Simulation summary

Formula	Symmetry	Case	Method	Result
full-Heusler ZrCo2Ga	-	-1% biaxial strain in the (001) plane	DFT-r2SCAN	D(E) averaged from about 0.2 eV below to about 0.2 eV above EF 0.353 states/eV per atom; mean magnitude of the group velocity on the Fermi surface 3.916 10⁵ m/s; spin polarization near EF 80.37 %; maximum local spin moment 0.794 μB; strain energy per atom 1.912 meV per atom; average in-plane normal stress (+ tensile, − compressive) -2.767 GPa
Ca2PtRhSi2	P21/m	-0.75% biaxial strain in the (001) plane	DFT-PBEsol	mean atomic volume 19 Å³ per atom
CsNaO8BrCl	R3m	-	MN12-SX	absorption edge at α = 10 μm⁻¹ 7.455 eV; R at 589 nm 5.184 %; refractive index at a wavelength of 589 nm 1.590; extinction coefficient at 589 nm 0.000; refractive index at a wavelength of 193 nm 1.769; extinction coefficient at 193 nm 0.006
Ta2CrCu	P4/mmm	-	DFT-HSE06	mean atomic volume 15 Å³ per atom